Calculated properties

## adsorbed Ta(CH$_{3}$O)(NH$_{2}$) on ε-TaN(10$\bar{1}$1) (N termination)
rev-vdW-DF2 results
shortest bond from adsorbate Ta to surface N: 2.00 Å
shortest bond from adsorbate Ta to surface Ta: 2.81 Å
shortest bond from adsorbate N to surface Ta: 2.18 Å
C-H bond length within the adsorbate: 1.10 Å
Ta-O bond length within the adsorbate: 1.89 Å
C-O bond length within the adsorbate: 1.40 Å